DFT (r2SCAN) gives TiNbRh2 in I4/mmm a D_calc of 9.44 g cm⁻³, a decomposition energy (negative if stable) of 92 meV atom⁻¹, an atomisation energy per atom of 6.07 eV per atom and an electronic density of states at the Fermi level N(EF) of 0.97 per eV per atom.
DFT (r2SCAN) predicts that Ga2Al7 in P-3m1 has a D_calc of 3.73 g cm⁻³, a decomposition energy (negative if stable) of 40 meV atom⁻¹, an atomisation energy per atom of 3.38 eV per atom and an electronic density of states at the Fermi level N(EF) of 0.39 per eV per atom.
r²SCAN+rVV10 gives MgSnTe2 in P-3m1, No. 164 a D_calc of 5.61 g cm⁻³ and an atomisation energy per atom of 3.16 eV per atom.
DFT (r2SCAN) predicts that La2NiSi in Amm2, No. 38 has a D_calc of 6.26 g cm⁻³, a decomposition energy (negative if stable) of 33 meV atom⁻¹, an atomisation energy per atom of 4.87 eV per atom and an electronic density of states at the Fermi level N(EF) of 0.66 per eV per atom.
DFT (r2SCAN) gives NaTaN2 in R-3m a D_calc of 8.10 g cm⁻³ and an atomisation energy per atom of 5.77 eV per atom.
r²SCAN+D4 predicts that BiCu2SbS4 in Pmn21 has a D_calc of 5.78 g cm⁻³ and a decomposition energy (negative if stable) of 21 meV atom⁻¹.
r²SCAN+rVV10 predicts that Cu2HfI6 in P-3, No. 147 has a D_calc of 5.83 g cm⁻³, a decomposition energy (negative if stable) of 52 meV atom⁻¹ and an atomisation energy per atom of 3.23 eV per atom.
r²SCAN+rVV10 gives Rh3In2Al in Cmmm a D_calc of 10.23 g cm⁻³, an atomisation energy per atom of 5.11 eV per atom and an electronic density of states at the Fermi level N(EF) of 0.457 per eV per atom.
DFT (r2SCAN) predicts that La3MnW5ReO24 in P1, No. 1 has a D_calc of 6.51 g cm⁻³, a decomposition energy (negative if stable) of 40 meV atom⁻¹ and an atomisation energy per atom of 6.45 eV per atom.
r²SCAN+rVV10 gives CsK3Si2As4 in C2/m, No. 12 a D_calc of 3.29 g cm⁻³ and an atomisation energy per atom of 3.13 eV per atom.
hybrid DFT (HSE06) predicts that Ca3AuV12O32 in P1, No. 1 has a D_calc of 3.62 g cm⁻³ and a decomposition energy (negative if stable) of 66 meV atom⁻¹.
DFT (r2SCAN) predicts that CrZr2VN4 in Cm, No. 8 has a D_calc of 6.66 g cm⁻³, a decomposition energy (negative if stable) of 74 meV atom⁻¹, an atomisation energy per atom of 6.29 eV per atom and an electronic density of states at the Fermi level N(EF) of 0.14 per eV per atom.
DFT (r2SCAN) gives Ti2NS2 in P-3m1 a D_calc of 3.79 g cm⁻³, a decomposition energy (negative if stable) of 81 meV atom⁻¹, an atomisation energy per atom of 5.60 eV per atom and an electronic density of states at the Fermi level N(EF) of 0.28 per eV per atom.
DFT (r2SCAN) gives Hf3Zr5O15 in P1, No. 1 a D_calc of 7.33 g cm⁻³ and an atomisation energy per atom of 7.56 eV per atom.
DFT (r2SCAN) gives BaCaGa4O8 in Imm2 a D_calc of 4.96 g cm⁻³, a decomposition energy (negative if stable) of -8 meV atom⁻¹ and an atomisation energy per atom of 5.16 eV per atom.
r²SCAN+rVV10 predicts that MgIrAl2 in P4/mmm has a D_calc of 6.93 g cm⁻³, a decomposition energy (negative if stable) of 213 meV atom⁻¹, an atomisation energy per atom of 4.67 eV per atom and an electronic density of states at the Fermi level N(EF) of 0.35 per eV per atom.